DFT results

- AuSnAs in C2: OFR2 (remark: doubtful: it includes the strain energy of another functional's geometry) enthalpy of formation -0.1 eV atom⁻¹
- Hf<sub>5</sub>Ti<sub>3</sub>C<sub>2</sub>N<sub>4</sub> in P1: r2SCAN enthalpy of formation -1.4 eV atom⁻¹
- Mg4SnGeO8 in Cm: WC (remark: doubtful: it includes the strain energy of another functional's geometry) enthalpy of formation -2.3 eV atom⁻¹
- SrNiSn3 in I4mm: r2SCAN enthalpy of formation -0.4 eV atom⁻¹
- Ru<sub>6</sub>RhAl<sub>7</sub> in P4/mmm: PBEsol enthalpy of formation -0.7 eV atom⁻¹
- HfPt2Au in P4/mmm: r2SCAN enthalpy of formation -0.9 eV atom⁻¹
- Sr<sub>2</sub>ZnPBi in P2<sub>1</sub>/m: N12 enthalpy of formation -0.7 eV atom⁻¹
- Cs<sub>2</sub>Rb<sub>2</sub>Cd<sub>4</sub>Sb<sub>3</sub>As in I4mm: HSE06 enthalpy of formation -0.5 eV atom⁻¹
- W4TeS7 in Pm: r²SCAN+D3(BJ) enthalpy of formation -0.7 eV atom⁻¹
- PtCo<sub>3</sub>Si<sub>2</sub> in Pmc2<sub>1</sub>: r2SCAN (remark: doubtful: it includes the strain energy of another functional's geometry) enthalpy of formation -0.4 eV atom⁻¹
- V<sub>2</sub>GaC in R3m: MACE-MPA-0 (machine-learned potential) enthalpy of formation -0.5 eV atom⁻¹
- NiAu<sub>2</sub>Sn<sub>4</sub> in C2/m: r²SCAN+rVV10 enthalpy of formation -0.2 eV atom⁻¹
- Ti<sub>2</sub>Pd<sub>2</sub>GaSb in I-42d: LDA (remark: doubtful: it includes the strain energy of another functional's geometry) enthalpy of formation -0.6 eV atom⁻¹
- Ti<sub>3</sub>MoIr<sub>2</sub> in Cmmm: N12 (remark: doubtful: it includes the strain energy of another functional's geometry) enthalpy of formation -0.7 eV atom⁻¹
- Mo3W5Cr in Imm2: r2SCAN enthalpy of formation 0.1 eV atom⁻¹
- Cs<sub>3</sub>K<sub>2</sub>AgSb<sub>2</sub> in R-3m: r2SCAN enthalpy of formation -0.6 eV atom⁻¹
- Ti<sub>2</sub>Nb<sub>2</sub>C<sub>3</sub> in C2/m: r²SCAN+SOC (remark: doubtful: it includes the strain energy of another functional's geometry) enthalpy of formation -0.9 eV atom⁻¹
- Rb<sub>2</sub>Na<sub>2</sub>Cd<sub>2</sub>Te<sub>3</sub>Se in Pm: PBEsol enthalpy of formation -0.8 eV atom⁻¹
- Hf<sub>2</sub>Te in C2/m: rev-vdW-DF2 (remark: doubtful: it includes the strain energy of another functional's geometry) enthalpy of formation -0.5 eV atom⁻¹
- Mo<sub>2</sub>Rh<sub>2</sub>Pt<sub>5</sub> in C2/m: PBEsol enthalpy of formation -0.3 eV atom⁻¹
- BiSb<sub>2</sub>As<sub>5</sub>Te<sub>6</sub> in Pm: HSE06 enthalpy of formation 0.0 eV atom⁻¹
- CsMo<sub>3</sub>S<sub>3</sub> in P6<sub>3</sub>/m: PBEsol enthalpy of formation -0.9 eV atom⁻¹
- PtV<sub>2</sub>S<sub>6</sub> in C2/m, two-dimensional (2D) nanosheet, thickness 1 layer: LDA (remark: doubtful: it includes the strain energy of another functional's geometry) enthalpy of formation -0.8 eV atom⁻¹
- In<sub>4</sub>Sn<sub>5</sub> in C2/m: PBEsol enthalpy of formation 0.0 eV atom⁻¹